Computed values

polar orthorhombic (Pca21) Hf0.5Zr0.5O2, (001) film at +3% biaxial strain, one quasi-random Hf16Zr16O64 cell, uniform polarization reversal with oxygen crossing the cation planes, through Pbcm
functional: r2SCAN+rVV10
saddle-point volume per cation site: 33.54 Å3
calculated band gap (at the transition state): 3.87 eV

tetragonal (P42/nmc) HfO2 with Sc on 6.25% of the cation sites and compensating vacancies on 1.56% of the O sites, clamped to the polar phase's (001) plane at -1% biaxial strain, in its own lowest orientation, one quasi-random Hf30Sc2O63 cell
functional: r2SCAN+rVV10
volume per cation site: 32.54 Å3
in-plane film stress, averaged over the two in-plane directions (tensile > 0): -3.3 GPa

tetragonal P42/nmc HfO2 with Ca substituting 3.12% of the cation sites and charge-compensating vacancies on 1.56% of the O sites, on a (001) polar-phase template at 0% epitaxial strain, in its own energetically favored orientation, one Hf31CaO63 quasirandom configuration
functional: r2SCAN+rVV10
volume per cation site: 33.26 Å3
in-plane film stress, averaged over the two in-plane directions (tensile > 0): 0.4 GPa

antipolar orthorhombic Pbca ZrO2 with a samarium cation fraction of 6.25% and a compensating oxygen-vacancy concentration of 1.56% of O sites, relaxed lattice parameters and positions (zero stress), one Zr30Sm2O63 SQS, no configurational averaging
functional: r2SCAN+rVV10
volume per cation site: 34.15 Å3

zinc blende Zn0.67Mg0.33O with Ti on 2.08% of the cation sites and compensating vacancies on 2.08% of the cation sites, stress-free, one quasi-random Zn30Mg16TiO48 cell
functional: r2SCAN+rVV10
volume per cation site: 23.50 Å3

polar o-ZrO2 with 9.38% of the cations replaced by Pb and 4.69% of the O sites left vacant as compensation, stress-free cell, one SQS of composition Zr29Pb3O61, uniform +P to -P reversal, polar ↔ spacer layers
functional: r2SCAN+rVV10
saddle-point volume per cation site: 34.83 Å3
calculated band gap (at the transition state): 3.33 eV

AlN, layered hexagonal, buckling suppressed by constraint, cation-site dopants Mg (25%) and Ta (12.5%), relaxed lattice parameters and positions (zero stress), one Al30Mg12Ta6N48 SQS, no configurational averaging
functional: r2SCAN+rVV10
volume per cation site: 21.19 Å3
unit-cell c/a ratio: 1.241

antipolar orthorhombic Pbca Hf0.5Zr0.5O2 with a calcium cation fraction of 3.12% and a compensating oxygen-vacancy concentration of 1.56% of O sites, on a (001) polar-phase template at +2% epitaxial strain, in its own energetically favored orientation, one Zr16Hf15CaO63 quasirandom configuration
functional: r2SCAN+rVV10
volume per cation site: 34.10 Å3
in-plane film stress, averaged over the two in-plane directions (tensile > 0): 6.4 GPa

antipolar orthorhombic Pbca HfO2 with a tellurium cation fraction of 12.5%, relaxed lattice parameters and positions (zero stress), one Hf28Te4O64 SQS, no configurational averaging
functional: r2SCAN+rVV10
volume per cation site: 33.65 Å3

cation-codoped polar orthorhombic ZrO2 containing La (3.12% of cation sites) and Ta (3.12% of cation sites), relaxed lattice parameters and positions (zero stress), one Zr30LaTaO64 SQS, no configurational averaging
functional: r2SCAN+rVV10
volume per cation site: 34.20 Å3
average anion off-centring along the polar direction, relative to the fluorite sites: 0.284 Å

Ge-doped wurtzite AlN with Ge on 6.25% of cation sites and charge-compensating vacancies on 2.08% of cation sites, relaxed lattice parameters and positions (zero stress), one Al44Ge3N48 SQS, no configurational averaging
functional: r2SCAN+rVV10
volume per cation site: 20.84 Å3
unit-cell c/a ratio: 1.602
ū (cell-averaged internal parameter): 0.3828

La-doped wurtzite Al0.75Sc0.25N with La on 8.33% of cation sites, σ = 0, Al32Sc12La4N48 SQS (one configuration), lowest path found for P reversal of 48 f.u., no constraint on the path
functional: r2SCAN+rVV10
saddle-point volume per cation site: 24.24 Å3
c/a ratio at the saddle point: 1.541
calculated band gap (at the transition state): 2.68 eV